With rev-vdW-DF2, we obtain for the surface reaction N(CH3)2_ads → CH3NCH2_ads + H_ads on NiSi(010) terminated by both Ni and Si atoms (axis convention b < a < c) (remark: this method missed its lab check; the barrier may be too low, as DFT didn't follow the whole path) a reaction barrier measured from the adsorbed reactant of 0.71 eV.
Calculations on Zn on Al's site in Al8SbAs7 (F-43m) (an ordered alloy, on the 16e site with 3 As + 1 Sb neighbours at a mean 2.49 Å) with DD-RSH-CAM (remark: may be too deep; a less sure level; this method missed its lab check) yield an ε(0/1-) − E_v of 0.50 eV and an E_c − ε(0/1-) of 1.29 eV.
With DFT (PBEsol), we obtain for a single Ti adatom at a triangular-microfacet step edge (B step) on the (0001) face of Hf (remark: functionals disagree on its spin) a distance to the nearest Hf atom at the step's foot of 2.66 Å and an absolute Hirshfeld spin moment at the foot of the step of 0.00 μ_B.
Calculations on the band of the Mo-N stretch of N bonded to C and Mo (mixed with the C-N stretch of N bonded to C and Mo; bend of NH bonded to Mo and Si; one mode per cell) at the reacting site after the step N-H* + Mo(NtBu)2(NMe2)2 → N-Mo(NtBu)2(NMe2)* + HNMe2 on β-Si3N4(0001) with 6.0 NH2 and 6.0 NH per nm² (1.5 nm² cell) with r2SCAN+rVV10 (remark: such values missed their lab check in r2SCAN+rVV10; the product may have lower forms) yield a band position (harmonic approximation) of 1105 cm⁻¹.